Computed values

## Pca2_1 Hf0.5Zr0.5O2 (001) slab in vacuum (6 cation layers), [001] polar axis, layer-by-layer Hf/Zr ordering, O → 2 Cl exchange on both faces (1 per face per 26 Å²), faces assigned by as-cut polarity
LDA on r2SCAN+rVV10 geometries results
remark: not checked against measurements; the film left that phase as it relaxed, and what it became depends on the search
vacuum level at the polarization's positive face minus that at its negative face: -0.16 eV

## Pca2_1 HfO2 (111) slab in vacuum (5 cation layers), polar direction [001], 1×2 periodicity, OH⁻/H⁺ adsorbed on the positive/negative surface, 3 of each ion per 90 Å² cell
r2SCAN+rVV10 results
remark: not checked against measurements; sensitive to the arrangement of H
vacuum level at the polarization's positive face minus that at its negative face: 1.00 eV

## Pca2_1 ZrO2 (011) slab in vacuum (8 cation layers), polar axis ∥ c, 3 O removed and 3 NH put in instead at each surface of a 38 Å² cell
LDA on r2SCAN+rVV10 geometries results
remark: not checked against measurements; sensitive to the arrangement of H
vacuum level at the polarization's positive face minus that at its negative face: -0.40 eV